{"compound": "Ga2Ni4La2Ca", "space_group": "C2/m, monoclinic", "method": "MACE-MPA-0 (machine-learned potential)", "energy of formation [eV per atom]": -0.47}
{"compound": "Ca2Cu3Ga", "space_group": "P63/mmc", "method": "PET-MAD-S 1.6 (machine-learned potential)", "energy of formation [eV per atom]": -0.22}